Benchmark for NaFeF4 (P21/c)

Density
- calculated, r2SCAN+U: 3.35 g/cm³
- experiment: 3.28 g/cm³ (NaNbO2F2 type, single crystal, measured density)